Calculated properties

compound; system; method; remark; distance of the departing carbon atom from the attacked silicon atom [Å]; distance between the attacked Si and the S of the molecule [Å]; r(S_mol···H_transferred) [Å]; distance between the leaving-group carbon and the transferring hydrogen [Å]
low-k organosilicate glass (SiCOH) with a 1:3 CH3:Si ratio (Si₃₀C₁₀O₅₅H₃₀ supercell); reaction Si-CH3 + H2S → Si-SH + CH4 of one molecule with one Si-CH3 bond, molecule alongside one representative 1.84 Å linkage but not yet reacted, for attack on Si (linked to 3 O, 1 C) with C leaving (linked to 3 H, 1 Si, at 107°/113°/114° to the bond); r2SCAN+rVV10; the glass is a bond-switching model; 1.84; 6.16; 1.34; 5.00